DFT results

CoNiSi4 (P4/mmm), (101) slab, t_film = 6.2 Å / GGA-PBE (remark: doubtful) / average DOS within approximately ±0.2 eV of the Fermi level: 0.235 states/eV per atom
YSc2N3 (P-3m1) / PET-OMat-S (machine-learned potential) / G_Hill: 133.4 GPa / Young's modulus (Voigt–Reuss–Hill average): 319.7 GPa / elastic stiffness c11: 353.9 GPa / elastic stiffness c12: 92.87 GPa / elastic stiffness c13: 80.81 GPa / elastic stiffness c33: 371.7 GPa